{"compound": "monoclinic hafnium oxide", "space_group": "P21/c, No. 14", "system": "Mn_Hf, charge -2, spin 5/2, about C1 symmetry, nucleus: Mn with 7 O at 2.09 to 2.44 Å, part of the defect and with the most spin", "method": "PBEsol on HSE06 geometries", "remark": "not checked against measurements", "e²Qq/h (⁵⁵Mn) [MHz]": 15.9}